DFT results

| Crystal | Symmetry | System | Theory | Remark | Result | experiment |
|---|---|---|---|---|---|---|
| Pt3Si | C2/m | (110) surface, 13.6 Å film | DFT-PBEsol | - | specific surface energy 1.65 J/m^2 | - |
| Ca₂SnO₄ | Pbam, orthorhombic | Cd incorporated on the Sn sublattice, site fraction 1/4 | r2SCAN+D3(BJ)-ATM | - | total spin magnetic moment of the cell 2 Bohr magnetons; maximum local spin moment 0.292 Bohr magnetons | - |
| Hf3CoSi3 | C2/m | Sb substituting for Si (next to 3 Co, 5 Hf and 1 Si), 8.33% Sb | DFT (LDA) | doubtful: the average over energy may be far from the value at the Fermi level itself, and can even change the other way | DOS near E_F (about ±0.4 eV) 0.537 states/eV per atom | - |
| chalcopyrite CuGaTe2 | I-42d | Mn substituting for Ga, 1 in 10 | DFT (r2SCAN) | doubtful: the moment doesn't fit the electron count, so bands are partly filled on this k-mesh | theoretical widest band gap in the vicinity of the Fermi level 0.708 eV; theoretical E_LUMO − E_HOMO 0.000 eV | undoped CuGaTe2 (chalcopyrite, I-42d): band gap = 1.18 eV |
| UNi₄Zn | F4̄3m, cubic | Mg incorporated on the Zn sublattice, site fraction 1/4 | PET-OMat-S (machine-learned potential) | - | substitution energy E_sub 0.15 eV | - |
| FrAlPo₂ | C2/c, monoclinic | (0 0 1) face, d_slab = 12.3 Å | hybrid DFT (HSE06) | - | conduction band minimum below the vacuum level 2.73 eV | - |
| Ti₂RhN | R3̄m, rhombohedral | (112̄0) face, d_slab = 8.7 Å | DFT-PBEsol | - | vacuum work function 3.60 eV | - |
| SrCo₄Ge₆ | I4̄2m, tetragonal | - | DFT (r2SCAN) | - | formation energy per atom -0.19 eV atom⁻¹ | - |
| Hg₄SiSe₆ | Cc, monoclinic | neutral Si vacancy, 44 atoms per supercell, pure elements as reference | DFT (LDA) | doubtful: it includes the strain energy of another functional's geometry | defect formation enthalpy ΔH_f 2.90 eV | - |
| Ag₂CdGeS₄ | I4̄2m, tetragonal | (1 0 0) face, d_slab = 8.4 Å | HSE12 | - | ionization energy 6.73 eV | - |
| Al₄PAsSb₂ | P3m1, trigonal | (112̄0) face, d_slab = 4.1 Å | DFT-PBEsol | - | theoretical direct band gap 1.792 eV | - |
| ZrNb₃N₄ | P6̄m2, hexagonal | neutral antisite Zr on the Nb sublattice (site 1 of 2), 32-atom supercell | DFT-PBEsol | - | DOS near E_F (about ±0.4 eV) 0.273 states/eV per atom | - |
| Pt₃In₈Ga | Pm3̄m, cubic | - | DFT-PBEsol | - | theoretical band-gap energy 0.00 eV | - |
| NiAgCu₂Al₆ | P3m1, trigonal | - | r2SCAN+rVV10 | - | DOS near E_F (about ±0.2 eV) 0.245 states/eV per atom | - |
| IrSn₄ | - | slab model of the (100) surface, approximately 13 Å thick | MVS | doubtful | DOS near E_F (about ±0.2 eV) 0.429 states/eV per atom | - |
| CsSnF₃ | Pnma, orthorhombic | (0 1 0) face, d_slab = 9.0 Å | hybrid DFT (HSE06) | - | ionization energy 5.92 eV | - |
| NiCu₂ | P3̄m1, trigonal | (101̄1) face, d_slab = 10.2 Å | DFT (LDA) | doubtful: it includes the strain energy of another functional's geometry | specific surface energy 2.08 J/m^2 | - |
| Ca₇Mg₂N₆ | C2/m, monoclinic | O incorporated on the N sublattice (5-fold site), site fraction 1/12 | DFT (r2SCAN) | - | total spin magnetic moment of the cell 1 Bohr magnetons; maximum local spin moment 0.043 Bohr magnetons | - |
| B4P3N | Imm2 | - | M06-SX | - | average electron effective mass 0.35 m_e | - |
| In₅Al₃P₃As₅ | Pm, monoclinic | neutral As vacancy (site 4 of 5), 32 atoms per supercell, pure elements as reference | DFT (LDA) | doubtful: it includes the strain energy of another functional's geometry | defect formation enthalpy ΔH_f 3.54 eV | - |
| CaZrMn₄Si₄ | P4/mmm, tetragonal | Hf incorporated on the Zr sublattice, site fraction 1/4 | DFT (r2SCAN) | - | DOS near E_F (about ±0.4 eV) 0.463 states/eV per atom; degree of spin polarisation around E_F -30.16 %; total spin magnetic moment of the cell 36.41 Bohr magnetons; maximum local spin moment 2.481 Bohr magnetons | - |
| Zr₃Au₂In | P4/mmm, tetragonal | neutral Zr vacancy (next to 4 Au, 4 In and 4 Zr), 24-atom supercell | HSE12s | - | DOS near E_F (about ±0.4 eV) 0.805 states/eV per atom | - |
| Ti₃VO₈ | P2/m, monoclinic | S incorporated on the O sublattice (site 4 of 4), site fraction 1/32 | DFT-PBEsol | - | DOS near E_F (about ±0.4 eV) 0.212 states/eV per atom; degree of spin polarisation around E_F 76.99 %; total spin magnetic moment of the cell 4 Bohr magnetons; maximum local spin moment 0.921 Bohr magnetons | - |
| wolframite-type MgMoO₄ | P2/c, monoclinic | (1 1 0) face, d_slab = 10.9 Å | DFT-PBEsol | - | ionization energy 7.41 eV | - |
| antifluorite Mg₂C | - | Mn incorporated on the Mg sublattice, site fraction 1/32 | r2SCAN+rVV10 | - | substitution energy E_sub 0.39 eV | - |
| Ca₅S₄Se | C2/m, monoclinic | (0 1 0) face, d_slab = 4.0 Å | HSE12s | - | conduction band minimum below the vacuum level 2.00 eV | - |
| In4Ga2AsSb5 | P3m1 | Hg substituting for In (site 2 of 4), 1 in 12 | hybrid DFT (HSE06) | doubtful | total spin magnetic moment of the cell 0.000 Bohr magnetons; maximum local spin moment 0.000 Bohr magnetons | - |
| Cu3AgHg2Si2Se4Te4 | C2 | - | MACE-MPA-0+D3(BJ) (machine-learned potential) | - | incompressibility 52 GPa | - |
| Ca₄IrO₆ | R3̄c, rhombohedral | In incorporated on the Ir sublattice, site fraction 1/4 | hybrid DFT (HSE06) | doubtful: it includes the strain energy of another functional's geometry | substitution energy E_sub -0.58 eV | - |
| TiNi5 | - | (010) film, about 10 Å thick, with Cu for the outermost Ni | BEEF-vdW | - | DOS near E_F (about ±0.2 eV) 0.836 states/eV per atom | - |
| Ag2CrBr6 | R-3 | sheet, 1 layer | HSEsol | - | net magnetic moment μ 0.22 μB/atom | - |
| CsCaBr3 | Cmcm | (100) surface, 8.6 Å film | HISS | - | ionization energy 7.00 eV | - |